## Al2Pt2Co2MnTi (P-4m2)
DFT (r2SCAN) results
interband ε2 (3 eV): 19
interband ε2 (5 eV): 8.9

## SnPd4Sc3 (P4/mmm)
DFT (r2SCAN) results
interband ε2 (3 eV): 7.8
interband ε2 (5 eV): 12

## Ni3Y2Ge4 (Cmce)
DFT (r2SCAN) results
interband ε2 (3 eV): 13
interband ε2 (5 eV): 9.9

## PdRuNb14 (Cmmm)
DFT (r2SCAN) results
interband ε2 (3 eV): 18
interband ε2 (5 eV): 17

## SnAg2YS4 (I-4m2)
DFT (r2SCAN) results
interband ε2 (0.5 eV): 0.43
interband ε2 (0.75 eV): 2.9
interband ε2 (1 eV): 3.7
interband ε2 (1.25 eV): 1.7
interband ε2 (1.5 eV): 1.8
interband ε2 (2 eV): 2.4

## Zn5Rh6Mo (Cmmm)
DFT (r2SCAN) results
interband ε2 (3 eV): 20
interband ε2 (5 eV): 7.1

## PtHf2P (P2_1/m)
DFT (r2SCAN) results
interband ε2 (3 eV): 12
interband ε2 (5 eV): 12

## Ni9FeCr2 (P4/mmm)
DFT (r2SCAN) results
interband ε2 (3 eV): 17
interband ε2 (5 eV): 5.4

## GaPdLaN (P4/nmm)
DFT (r2SCAN) results
interband ε2 (3 eV): 7.7
interband ε2 (5 eV): 7.2

## AuAgCa2 (Pmc2_1)
DFT (r2SCAN) results
interband ε2 (0.5 eV): 56
interband ε2 (0.75 eV): 47
interband ε2 (1 eV): 37
interband ε2 (1.25 eV): 22
interband ε2 (1.5 eV): 13
interband ε2 (2 eV): 8.5

## Nb4GeB2As (P-6m2)
DFT (r2SCAN) results
interband ε2 (3 eV): 16
interband ε2 (5 eV): 14

## Ga2ZnAu2Sr (P-3m1)
DFT (r2SCAN) results
interband ε2 (3 eV): 14
interband ε2 (5 eV): 4.2

## Zr4C2BiAs (P-6m2)
DFT (r2SCAN) results
interband ε2 (0.5 eV): 51
interband ε2 (0.75 eV): 43
interband ε2 (1 eV): 46
interband ε2 (1.25 eV): 33
interband ε2 (1.5 eV): 24
interband ε2 (2 eV): 16

## Nb10Si6B (P-31m)
DFT (r2SCAN) results
interband ε2 (0.5 eV): 67
interband ε2 (0.75 eV): 58
interband ε2 (1 eV): 40
interband ε2 (1.25 eV): 34
interband ε2 (1.5 eV): 27
interband ε2 (2 eV): 24

## Ga3InPd (P2_1/m)
DFT (r2SCAN) results
interband ε2 (0.5 eV): 99
interband ε2 (0.75 eV): 73
interband ε2 (1 eV): 69
interband ε2 (1.25 eV): 65
interband ε2 (1.5 eV): 50
interband ε2 (2 eV): 32

## Ag4Zn2Al5 (C2/m)
DFT (r2SCAN) results
interband ε2 (0.5 eV): 58
interband ε2 (0.75 eV): 54
interband ε2 (1 eV): 47
interband ε2 (1.25 eV): 44
interband ε2 (1.5 eV): 44
interband ε2 (2 eV): 36